revPBE run on monoclinic In₈Al₄P₁₀SbAs (space group Cm) (remark: doubtful: it includes the strain energy of another functional's geometry) finished: ΔH_f = -0.32 eV per atom
PW91 run on rhombohedral ordered K₀.₅Na₀.₅TaO₃ (space group R3) finished: ΔH_f = -2.67 eV per atom
r2SCAN run on trigonal Ag₂PdSn (space group P3m1) (remark: doubtful: it includes the strain energy of another functional's geometry) finished: ΔH_f = 0.00 eV per atom
PET-MAD-S 1.6 (machine-learned potential) run on tetragonal NaAg₂CuI₄ (space group P4̄2m) finished: ΔH_f = -0.65 eV per atom
PBE+D3(BJ) run on monoclinic ordered Sb₂Se₀.₂₅S₂.₇₅ (space group Pm) finished: ΔH_f = -0.37 eV per atom
LDA run on Y2Ga2AlInN6 (space group P1) finished: ΔH_f = -1.17 eV per atom
PBE run on orthorhombic ordered Zr₀.₅Ti₀.₅AlSb (space group F222) finished: ΔH_f = -0.37 eV per atom
optB86b-vdW run on orthorhombic NbTi₃O₈ (space group Cmmm) (remark: doubtful: it includes the strain energy of another functional's geometry) finished: ΔH_f = -3.10 eV per atom
vdW-DF-C09 run on monoclinic Bi₄PO₄Cl (space group C2/m) (remark: doubtful: it includes the strain energy of another functional's geometry) finished: ΔH_f = -1.05 eV per atom
r2SCAN run on orthorhombic ordered In₀.₂₅Ga₀.₇₅Sb₀.₅As₀.₅ (space group Amm2) finished: ΔH_f = -0.28 eV per atom
PBE+D4 run on Sb2SeTe2 (space group R3m), sheet, 1 layer (remark: doubtful: it includes the strain energy of another functional's geometry) finished: ΔH_f = -0.06 eV per atom
MACE-MPA-0+D3(BJ) (machine-learned potential) run on double perovskite barium yttrium tantalate (space group Fm3̄m) finished: ΔH_f = -3.40 eV per atom